DFT results

[r²SCAN] rhombohedral Ag1 Ba1 In1 Pt1 [#160]: imaginary part of the interband dielectric function at 3 eV = 5.6, imaginary part of the interband dielectric function at 5 eV = 4.0